Calculated properties

* AuAs [P-3m1], on the lattice of PtAs: PBEsol mean density of states in a window of roughly ±0.2 eV centred on E_F 0.366 states/eV per atom, average electron speed at the Fermi level 8.592 10⁵ m/s, direction-averaged Drude plasma frequency 6.922 eV, ħω_p,ab 7.296 eV, c-axis Drude plasma frequency 6.108 eV, orientation-averaged ρλ product 10.95 10⁻¹⁶ Ω m²
* PtPd [P-6m2]: TPSS mean density of states in a window of roughly ±0.2 eV centred on E_F 2.003 states/eV per atom, average electron speed at the Fermi level 2.780 10⁵ m/s, ΔE relative to the CuPt-type structure 50.57 meV per atom
* MoNiCuAl [F-43m], lattice fixed to that of TiNiCuAl: MS2 mean density of states in a window of roughly ±0.2 eV centred on E_F 0.836 states/eV per atom, average electron speed at the Fermi level 2.479 10⁵ m/s, electron spin polarization in an energy window around E_F 36.65 %, maximum local spin moment 0.750 μB
* YbNi2Si2 [I4/mmm], -0.75% biaxial strain in the (100) plane: r2SCAN mean density of states in a window of roughly ±0.2 eV centred on E_F 1.319 states/eV per atom, strain energy 1.268 meV per atom, mean in-plane stress (negative in compression) -1.889 GPa